Simulation summary

At the HSE06@PBE level, zinc blende SiGe shows a computed minimum direct band gap of 2.047 eV.
At the PET-OMat-S (machine-learned potential) level, CoCu (C2/m) shows a Hill-averaged shear modulus GH of 65.56 GPa, a modulus of elasticity (Hill average) of 174.1 GPa, a ν_VRH of 0.328, an aggregate compressional wave velocity VP of 5.338 km s⁻¹, an aggregate shear-wave velocity VS of 2.703 km s⁻¹ and a Debye temperature ΘD from the average sound velocity of 401.6 K.
At the PET-OMat-S (machine-learned potential) level, the neutral Si vacancy (site 4 of 7) in C3 Ge4 Si7 (R3m) (42-atom simulation cell, with respect to the elemental phases) shows a formation energy E_f of 1.09 eV.
According to PBE+D3(BJ), a 2D slab of As1 Hg2 I1 (R3m) (2-layer stack) has a DOS within ~0.2 eV of EF of 0.092 states/eV per atom.
According to PBE+D3(BJ), a 2D slab of Mo1 Se4 W1 (C2/m) (1 ML) has an EA of 3.65 eV.
At the PBE level, NaLiPtH4 (I-4m2) shows a total (electronic + ionic) dielectric constant of 14.5.
At the PBEsol level, the Li1 Pt1 (11-20) surface (P-6m2) (thickness t = 6.9 Å) shows a work function of 3.71 eV.
According to PBE, Ga1 In3 Sb4 (P-43m) has an E_form of -0.13 eV/atom.
According to PBEsol, a (0001) slab of lead (roughly 12 Å in thickness, outermost Pb sites occupied by Cd) has an average nearest-neighbor distance of 3.342 Å, a vertical distance between the top and bottom atoms of 8.162 Å and a nearest-neighbour distance from a substitution site to the rest of the slab of 3.342 Å.
According to PBE, Ge4 Ni2 Pd1 Pt1 (Pm) (remark: doubtful: it includes the strain energy of another functional's geometry) has an E_form of -0.36 eV/atom.
According to PBE, a neutral Hg vacancy (site 1 of 3) in MgHg3ZnTe5 (Imm2) (30-atom cell) (remark: doubtful: the moment doesn't fit the electron count, so bands are partly filled on this k-mesh) has a computed largest Eg near the Fermi energy of 0.519 eV and a computed energy gap between occupied and unoccupied states of 0.000 eV.
At the PBEsol level, the zinc blende boron phosphide (110) surface (F-43m) (thickness t = 14.4 Å) shows an average nearest-neighbor distance of 1.935 Å, a slab thickness d between the centres of the outermost atoms of 13.06 Å and a min. internuclear distance of 1.888 Å.
At the r²SCAN+D3(BJ) level, a 2D slab of Mg1 O3 Sn2 (Cmme) (2-layer stack) shows a cleaving energy of 0.33 J m-2.
According to HSE06, a 2D slab of Mo2 S3 Te1 has a computed band gap Eg of 1.92 eV.
According to PET-OMAD-S (machine-learned potential), PbSi2Ge3 (I-4m2) has a second-order elastic constant C44 of 31.21 GPa.
According to EAM (force field), Ag3 Ti1 (Imm2) has a mean atomic volume of 17.4 Å³/atom.
According to PBEsol, Mn replacing Ag in rock salt silver chloride (Fm-3m) (1 out of 16) has a length of lattice vector a of 5.471 Å, an average distance from the dopant site to its 6 nearest neighbors of 2.524 Å and a relative variation of the volume per atom of 1.280 %.
According to PBE, Sc replacing Ti in a sheet of S8 Sn1 Ti3 (1 out of 9) has a computed energy gap between occupied and unoccupied states of 0.000 eV.
According to EAM (force field), the Mo1 Ni1 (101) surface (P4/nmm) (thickness t = 10.9 Å) has a surface energy per unit area of 2.08 J m-2.
According to PBE, the Pb3 S1 Te2 (10-10) surface (P-3m1) (thickness t = 11.7 Å) has an ionization potential (IP) of 4.56 eV.
According to PBE, neutral antisite Al on the As sublattice in Al1 As1 Ga1 Sb1 (R3m) (calculated in a cell of 28 atoms) (remark: doubtful) has a total magnetic moment per cell of 0.290 μB and a max. atomic spin moment ms of 0.028 μB.
According to r²SCAN, the C1 Hf1 N2 Ti2 (010) surface (Imm2) (thickness t = 8.7 Å) has a surface energy per unit area of 1.59 J m-2.
According to PBE+rVV10L, Al1 Be1 Co2 (Fm-3m) (remark: doubtful: it includes the strain energy of another functional's geometry) has a mixing energy relative to BeCo and AlCo in the Pm-3m structure of 39.34 meV atom⁻¹.
At the PBE level, Ba1 Hf2 O6 Pb1 (I-42m) shows a computed band gap Eg of 3.38 eV.